α-zinc thioaluminate
functional: evGW0 from r²SCAN
minimum direct band gap (evGW0): 4.19 eV